Computed values

Sn single atom + V_Se(top) in free-standing GaSe monolayer, at its adsorption site for approach from above, sheet supercell of 63 atoms / r2SCAN+rVV10 / highest filled level relative to the vacuum (on the atom's side): -5.53 eV / lowest empty level relative to the vacuum (on the atom's side): -4.72 eV
Mn adatom on a free-standing 1T-HfS2 monolayer with a nearest-neighbour S divacancy across the layer, one vacancy in the top and one in the bottom face, as-landed position, N_sheet = 46 with PBC / HSE06+rVV10 on r2SCAN+rVV10 geometries / highest filled level relative to the vacuum (on the atom's side): -4.87 eV / lowest empty level relative to the vacuum (on the atom's side): -4.59 eV
one Cs atom on free-standing pristine monolayer 1H-MoS2, where it lands, in a periodic sheet of 81 atoms / r2SCAN+rVV10 (remark: the spin state depends on the k-mesh) / highest filled level relative to the vacuum (on the atom's side): -3.18 eV / lowest empty level relative to the vacuum (on the atom's side): -3.11 eV
one Ag atom on free-standing pristine monolayer 1H-MoS2, at 4% biaxial tension, where it lands, in a periodic sheet of 81 atoms / r2SCAN+rVV10 (remark: the spin state depends on the k-mesh) / highest filled level relative to the vacuum (on the atom's side): -4.72 eV / lowest empty level relative to the vacuum (on the atom's side): -4.61 eV
one Fe atom on free-standing monolayer 1T-HfSe2 with one Se vacancy in the upper face, where it lands from above, in a periodic sheet of 47 atoms / HSE06+rVV10 on r2SCAN+rVV10 geometries / highest filled level relative to the vacuum (on the atom's side): -5.02 eV / lowest empty level relative to the vacuum (on the atom's side): -4.66 eV
one Pt adatom on free-standing monolayer 1H-MoS2 with one Mo replaced by Re, as-landed position, N_sheet = 81 with PBC / HSE06+rVV10 on r2SCAN+rVV10 geometries (remark: the spin state depends on the k-mesh) / highest filled level relative to the vacuum (on the atom's side): -4.59 eV / lowest empty level relative to the vacuum (on the atom's side): -4.15 eV
Na adatom on free-standing 1H-WSe2 monolayer with a WSe_6 vacancy, one W removed with all six nearest Se, as-landed position, N_sheet = 74 with PBC / HSE06+rVV10 on r2SCAN+rVV10 geometries / highest filled level relative to the vacuum (on the atom's side): -5.39 eV / lowest empty level relative to the vacuum (on the atom's side): -4.75 eV
one Bi atom on free-standing monolayer 1H-MoSe2 with a vacancy of one Mo and three of its Se neighbours (cut from the upper face), where it lands from above, in a periodic sheet of 77 atoms / r2SCAN+rVV10 / highest filled level relative to the vacuum (on the atom's side): -5.17 eV / lowest empty level relative to the vacuum (on the atom's side): -4.68 eV